Simulation summary

a W vacancy near the interface of amorphous HfO2 on monolayer WSe2, 3.2 Å into the monolayer WSe2 from interface 1, at a site bonded to 6 Se / HSE06+D3(BJ) (remark: one site in one model; the carrier is trapped on other atoms nearby; the defect moves or rebonds away from this site; this method missed its lab check) / E(+2/+1) − Ev, 1L-WSe₂ 0.29 eV / ε(+2/+1) below the CBM of monolayer WSe₂ 1.46 eV / (+2/+1) charge transition level above the VBM of amorphous HfO₂ 2.64 eV / separation between the amorphous HfO₂ conduction-band edge and the +2/+1 trap level, EC − Et 2.91 eV / E(+1/-1) − Ev, 1L-WSe₂ 0.63 eV / ε(+1/-1) below the CBM of monolayer WSe₂ 1.12 eV
bixbyite indium oxide, Sn_In-Mg_In complex, charge +1, spin 1/2, on the In site with 6 O at a mean 2.18 Å and the In site with 6 O at a mean 2.19 Å, about C1 symmetry, nucleus: Mg with 6 O at 2.09 to 2.24 Å, part of the defect, 2.09 Å from the atom with the most spin / r²SCAN on HSE06 geometries (remark: the isotropic part lacks core polarization) / ²⁵Mg Fermi contact term a_iso 3.56 MHz / b(²⁵Mg) = (A∥ − a)/2 -0.17 MHz
otherwise clean (110)-oriented AlSb surface, reaction H* + H* → H2(g) (recombinative desorption) at two top atoms that face each other across a trough (Al-H and Sb-H), 1.61 nm² cell / r²SCAN+rVV10 (remark: not checked against measurements) / ΔE to the non-interacting products (reaction energy) -0.28 eV / ΔE(ads. products), pre-desorption reaction energy -0.36 eV / desorption energy of the gaseous product 0.08 eV
intermediate in the aqueous cleavage of the Si-O bond of Si(OH)3-OH by water, no further explicit waters, etchant at 1 mol/L, associative path; at this point: adduct / B3LYP-D4/C-PCM / Si–O distance to the leaving group 1.720 Å